[MACE-MPA-0 (machine-learned potential)] Ag₂Br₆Ru in R-3, #148, isolated sheet, 1 monolayer (remark: doubtful: it includes the strain energy of another functional's geometry): ΔHf = -0.49 eV atom⁻¹
[DFT-r2SCAN] Cl₆Cs₂MnTl in Fm-3m, #225: ΔHf = -1.76 eV atom⁻¹
[DFT-PBEsol] W4Mn5Cr3Ge2Si2 in Fmm2: ΔHf = -0.12 eV atom⁻¹
[DFT-HSE06] C₂V₃ in R-3c, #167 (remark: doubtful: it includes the strain energy of another functional's geometry): ΔHf = -0.64 eV atom⁻¹
[DFT-HSE06] FFrO₂Se in P2₁/m, #11: ΔHf = -1.53 eV atom⁻¹
[DFT-PBEsol] Al₄Np in Imma, #74 (remark: not the ground state): ΔHf = -0.01 eV atom⁻¹
[PET-OMat-S (machine-learned potential)] Ta₂W in P-3m1, #164: ΔHf = -0.06 eV atom⁻¹
[DFT-HSE06] Pb4SnSSe4 in I4/m: ΔHf = -0.55 eV atom⁻¹